Formula; Symmetry; System; Theory; Remark; Result
polar orthorhombic (Pca21) ZrO2 with Gd on 12.5% of the cation sites and Ta on 12.5% of the cation sites; -; stress-free, one quasi-random Zr24Gd4Ta4O64 cell; r2SCAN+rVV10; -; "cell volume normalised by the number of cation sites 34.37 Å^3; average polar anion displacement relative to the fluorite structure 0.284 angstrom"
gaseous SiHCl2I; -; name: dichloroiodosilane; ωB97M-V//ωB97X-D3(BJ); -; "Si 3p character of the excess-electron orbital in the relaxed anion 27 %; I 5p character of the excess-electron orbital in the relaxed anion 26 %; Si 3s character of the excess-electron orbital in the relaxed anion 23 %; Cl 3p character of the excess-electron orbital in the relaxed anion 17 %; √⟨r²⟩ of the excess-electron orbital at the anion's equilibrium structure 2.3 angstrom"
AlNi; Pm-3m, No. 221; freestanding (110) thin film (t = 1.82 nm), 9 atomic layers, with 8.6 O atoms/nm² adsorbed in an ordered layer on the top face; PBEsol on rescaled r2SCAN geometries; not checked against measurements; adsorption energy per O atom relative to ½ O2 (negative = bound, no ZPE) -3.51 eV
adsorbate-free Si(001)-(2×1); -; reaction NH3(g) → NH2* + H* (dissociative adsorption) at neighbouring atoms of two dimers in one row (bare Si and bare Si), 2.36 nm² cell; rev-vdW-DF2//r2SCAN+rVV10; "not checked against measurements; the path was followed in a higher electronic state"; E_rxn (product vs. separated reactants) -1.76 eV